## PhEt adsorbed on Mo(321), PhEt: ethylbenzene
detailed balance with unit sticking on optB88-vdW//rev-vdW-DF2 results
remark: the same calculation in rev-vdW-DF2 missed its lab check on binding energies
log10(k_d/s⁻¹) for desorption at 200 °C: -7.8
log10(k_d/s⁻¹) for desorption at 300 °C: -3.2
log10(k_d/s⁻¹) for desorption at 400 °C: 0.0

## dissociative electron ionisation of an isolated AsCl2(SH) molecule giving neutral AsCl(SH), Cl⁺ and 2 outgoing electrons
CCSD(T)//ωB97X-D3(BJ) results
remark: not checked against measurements
thermochemical threshold E_th(0 K): 16.00 eV

## gas-phase reaction GeMe3(vinyl) → GeMe3 + vinyl
PBE0-D3(BJ) results
Ge-L bond length in the reactant (L = leaving ligand, bound through C): 1.942 angstrom
sum of Wiberg-Mayer bond orders to the leaving ligand: 0.89
relaxed force constant of the breaking bond: 265 N/m
atoms-in-molecules (AIM) charge on the leaving ligand in the reactant: -0.44 e
D_e (frozen fragment geometries): 392 kJ mol⁻¹

## amorphous SiO2 with 4.1 F per nm², reaction RuO4 → RuO4 (which only trades O with the surface, and is left with no bond to it), 1.45 nm² cell, gas at 10 Pa
transition-state theory on optB88-vdW//r2SCAN+rVV10 results
remark: r2SCAN+rVV10 missed its lab check on sticking probabilities; a product has no bond to the surface, and might desorb; one patch of a glass that a learned potential made; other bonds change too; the slab has a lower form; with estimated vibrations
log₁₀ of the net reaction rate per surface site (s⁻¹) at 150 °C, side reactions ignored: -21.9
log₁₀ of the net reaction rate per surface site (s⁻¹) at 250 °C, side reactions ignored: -17.7
log₁₀ of the net reaction rate per surface site (s⁻¹) at 350 °C, side reactions ignored: -14.8
log₁₀ of the net reaction rate per surface site (s⁻¹) at 450 °C, side reactions ignored: -12.7

## aqueous-phase conversion of [Ce(H2O)8]³⁺ to [Ce(C4H4O6)(H2O)6]⁺ by uptake of C4H4O6²⁻ and loss of 2 H2O, ligand, in any protonation state: L-tartrate
r2SCAN-D4/SMD//B3LYP-D4 with 12 explicit outer waters results
remark: the same calculation in ωB97M-V/SMD missed its lab check; the method's mean absolute error on like measurements is 1.9 log units; Ce's f orbital was held fixed, which can move it by several kJ/mol
log stability constant (log₁₀ K) at 25 °C: 4.8

## the gas-phase reaction SeH(NHMe) → SeH + NHMe
PBE0-D3(BJ) results
Se-L bond length in the reactant (L = leaving ligand, bound through N): 1.837 angstrom
sum of Wiberg-Mayer bond orders to the leaving ligand: 0.98
relaxed force constant of the breaking bond: 287 N/m
atoms-in-molecules (AIM) charge on the leaving ligand in the reactant: -0.32 e
D_e (frozen fragment geometries): 244 kJ mol⁻¹

## baddeleyite-type HfO2, As_O, charge 0, spin 1/2, on the O site with 3 Hf at a mean 2.08 Å, about C1 symmetry, nucleus: As with 4 Hf at 2.46 to 2.79 Å and 3 O at 2.59 to 2.79 Å, part of the defect and with the most spin
r2SCAN on HSE06 geometries results
remark: this charge is never the stable one; the isotropic part lacks core polarization; in a test radical the isotropic part was over 25% off the all-electron value
isotropic hyperfine coupling to arsenic-75: 34.0 MHz
⁷⁵As anisotropic HFCC (A∥ − A_iso)/2: 227 MHz

## isolated Cd atom on a suspended pristine 1H-MoSe2 monolayer, landing site, 81 atoms in the sheet supercell
HSE06+rVV10 on r2SCAN+rVV10 geometries results
ε_HOMO relative to E_vac on the atom's side: -5.60 eV
energy of the lowest unoccupied state referenced to the atom-side vacuum level: -3.86 eV

## RuSi (No. 221), O_i, ground-state configuration, O adjacent to 2 Si
r²SCAN results
Bader charge on O: -1.63 e
Bader atomic volume of oxygen: 9.3 Å3

## a-InGaZnO4 obtained at a quenching rate of 270 K ps⁻¹, O atom (bonded to 2 In, 1 Ga and 1 Zn; 2.53 Å from the defect) at an O vacancy holding two H (charge +2; as one H on metal and a hydroxyl; the missing O was bonded to 2 In and 2 Ga; nearest metals Ga at 1.8 Å, In at 2.0 Å, Ga at 2.4 Å, In at 2.6 Å and In at 3.7 Å)
r²SCAN results
remark: not checked against measurements; a learned potential made the glass; without the cell's charged background, about 0.2 eV higher per unit of positive charge; with the core hole its sign may differ
O 1s BE shift (initial state only) vs. mean O BE of the defect-free film: 0.54 eV
ΔE_B(O 1s, initial state) with respect to the same site in the defect-free cell: 0.47 eV

## otherwise H-terminated Si(001)-(2×1), reaction Ge2H6(g) → Ge2H5* + H* (dissociative adsorption) at neighbouring atoms of two dimers in one row (bare Si and bare Si), 2.36 nm² surface cell
HSE06-D3(BJ)//r2SCAN+rVV10 results
remark: r2SCAN+rVV10 missed its lab check on barriers; the saddle may be that of another motion
E_a from the adsorbed state: 0.15 eV
TS energy vs. separated reactants: -0.51 eV
reverse activation barrier E_a(rev): 2.41 eV
overall kinetic barrier (largest cumulative energy climb between any state and a later one): 0.15 eV

## Ru(0001) with 1 ML of H in fcc sites, N atom (bonded to H, and to 3 Ru of the surface) of intact adsorbed NH, adsorbed at an areal density of 0.99/nm²
r2SCAN on r2SCAN+rVV10 geometries results
remark: at best metastable, as a reacted form is lower; a bond of the surface opens
N Bader charge (ground state): -1.02 e
final-state partial charge on N from Bader analysis, including the charge of the core hole: -1.11 e
change in adsorbate Bader electron population from the ground state to the core-hole state (overestimates electron transfer): 0.90

## unsupported 5-cation-layer (111) slab cleaved from ferroelectric o-Hf0.5Zr0.5O2 (Pca21), c-axis polarization, alternating hafnium and zirconium planes, HCl uptake of 1 per 45 Å² per side
one-shot HSE06 on r2SCAN+rVV10 orbitals and geometries results
remark: this method missed its lab check; sensitive to the arrangement of H; the k-mesh can miss a band edge
bulk-referenced IP on the positive side of the polarization: 8.18 eV
ionisation potential from the bulk valence band maximum at the negatively polarised face: 9.78 eV

## C (No. 227), boron replacing carbon at the Shockley partial of 30° character, Burgers vector 1/6⟨112⟩, line along ⟨110⟩, glide plane (111), core structure: glide set, with its core atoms paired along the line, one defect per 10.1 Å of line
r²SCAN results
remark: not checked against measurements
ε(0/-1) − E_VBM,bulk at the core: 0.33 eV

## Pd2Ta (No. 71), axes labelled in order of increasing length, a to c
RPBE + Boltzmann transport with electron-phonon scattering results
remark: the same calculation in r2SCAN missed its lab check
phonon-limited electrical resistivity along a at 295 K: 13.9 μΩ-cm
phonon-limited electrical resistivity along b at 295 K: 12.7 μΩ-cm
ρ_c(295 K), phonon-limited: 30.9 μΩ-cm
resistivity due to phonon scattering at T = 295 K (1/σ_avg, with σ averaged over directions): 16.4 μΩ-cm
λ_mfp at 295 K, from ρλ/ρ_e-ph: 6.09 nm

## single Fe atom on freestanding monolayer 1H-MoTe2 with a V_Mo defect
rev-vdW-DF2 on r2SCAN+rVV10 geometries results
remark: the same calculation in r2SCAN+rVV10 missed its lab check
−ΔE_ads at the most stable site, relative to the free atom: 7.31 eV
lowest-energy-site energy with respect to an adatom on the pristine monolayer: -5.83 eV

## bilayer of H-WSTe (S-W-Te from the bottom) on WSe2 midway between AbA BcB and AbA CaC stacking, stacking order: bottom → top, anions: uppercase, in-plane lattices: strained to match
optB86b-vdW results
remark: not checked against measurements; sensitive to the choice of valence shells
relative energy with respect to AbA BcB stacking: 20.89 meV per unit cell
perpendicular distance between facing atomic planes of neighbouring layers: 3.190 angstrom

## binding of C2H5NO2 to [Ge(OH)4] in water to give [Ge(C2H4NO2)(OH)3(H2O)], ligand, in any protonation state: glycinate
PBE0-D3(BJ)/SMD//B3LYP-D4 with 12 explicit outer waters results
remark: not checked against measurements, and ωB97M-V/SMD's mean absolute error on binding constants is 1.8 log units
logarithm of the equilibrium constant (log_10 K) at 25 °C: -1.9

## step [BF3(OH)]⁻ + H2O → [BF2(OH)2]⁻ + HF in aqueous medium, in pure water, 1 M undissociated molecules, continuum solvation only
ωB97M-V/SMD//B3LYP-D4 results
remark: ωB97M-V favors borates' fluorination far too much, to judge by measurements; the continuum hydrates HF too weakly
reaction free energy at 25 °C: 51.0 kJ mol⁻¹
electronic reaction energy ΔE: 58.6 kJ mol⁻¹

## acid hydrolysis of the Si–N bond of Si(NH2)2-NH in the Si(NH2)2NH(SiH2NH) ring (silicon nitride cluster model) with H3O⁺ in aqueous solution, plus 3 explicit H2O, etchant conc. 1 M, proceeding associatively
DLPNO-CCSD(T)/CBS//B3LYP-D4 plus ωB97M-V/SMD solvation results
remark: this method missed its lab check; probably overstates the barrier, as another protonated group would leave first; ωB97M-V's Si-N barriers are far below those from measured etch rates
Δ‡G at 25 °C (greatest increase from the reactants or any preceding local minimum): 26.2 kJ mol⁻¹
common logarithm of the transition-state theory (TST) rate per bond per second in 1 molar etchant at 25 °C: 8.2

## surface reaction SiCl3N(CH3)2_ads → SiCl2N(CH3)2_ads + Cl_ads on C54-type TiSi2(131) terminated by both Si and Ti atoms (axis convention a < b < c)
harmonic transition-state theory on optB88-vdW//rev-vdW-DF2 results
remark: the same calculation in rev-vdW-DF2 missed its lab check on barriers
log10 k_fwd (s⁻¹) at 200 °C: 10.7
log10 k_fwd (s⁻¹) at 300 °C: 11.0
log10 k_fwd (s⁻¹) at 400 °C: 11.2
base-10 logarithm of the per-site reverse rate constant in s⁻¹ at 300 °C and unit coverages: -8.5
log10 of the reaction probability per gas-surface collision at 300 °C: 0.0

## alpha-Al2O3, F_O–V_Al, charge 0, spin 1, about C1 symmetry, nucleus: Al with 6 O at 1.84 to 2.00 Å, 1.87 Å from the atom with the most spin
DD-PBE0 on HSE06 geometries results
remark: the isotropic part lacks core polarization
isotropic ²⁷Al HFCC: -10.3 MHz
²⁷Al dipolar hyperfine coupling b (A_∥ = a_iso + 2b): 0.59 MHz

## gaseous ZrF4(PH3)⁺, doublet, in loosely held pieces, cation of: tetrafluoro(phosphine)zirconium
ωB97X-D3(BJ) results
ZPE: 0.938 eV

## Pt5Bi8I3 (C2/m), r2SCAN structure, axes b < c < a
HSE06 + Boltzmann transport with a constant mean free path results
remark: the same calculation in r2SCAN missed its lab check; without dispersion, so weakly bound layers or chains may lie too far apart; so anisotropic that a polycrystal's value can lie far from the mean
direction-averaged initial slope dρ_H/dB of the ordinary Hall resistivity at 295 K (negative if electron-like): 19.8 ×10⁻¹⁰ m³/C